Computed values

r2SCAN gives U2Os2Ir in Cmcm a largest local moment of 0.96 μ_B, a magnetisation μ0M of 0.01 T, an absolute spin polarisation at the Fermi level of 36 % and a ferromagnetic stabilization energy relative to the lowest competing magnetic order of -34 meV per magnetic atom.